Calculated properties

[rev-vdW-DF2] SiO₂ (amorphous, surface OH: 4.1 nm⁻²), band of the symmetric N-C stretch of CH3 bonded to N (2 modes per cell) at the reacting site before the step O-H* + O-Hf(C5H5)(NMe2)2* → (O)2Hf(C5H5)(NMe2)* + HNMe2 (earlier: HfCp(NMe2)3 binds at O-H and loses NMe2 as HNMe2), cell covering 1.5 square nanometres (remark: one small patch, and a learned potential made the glass): ⟨d⟩ of the stretching bonds = 1.466 Å
[rev-vdW-DF2] Si(111) with each topmost Si atom capped by a single OH group, band of the Si-O stretch of O bonded to Hf and Si (mixed with the bend of OH bonded to Si; one mode per cell) at the reacting site after the step O-H* + HfCl4 → O-HfCl3* + HCl, cell covering 1.2 square nanometres (remark: an idealized termination; the product may have lower forms): ⟨d⟩ of the stretching bonds = 1.661 Å
[PBEsol] β-Si3N4(10-10) with 4.5 NH2 and 4.5 NH per nm², band of the Si-N stretch of NH2 bonded to Si (2 modes per cell) at the reacting site after the step N-H* + HfCl4 → N-HfCl3* + HCl, 1.3 nm² cell (remark: the product may have lower forms): ⟨d⟩ of the stretching bonds = 1.740 Å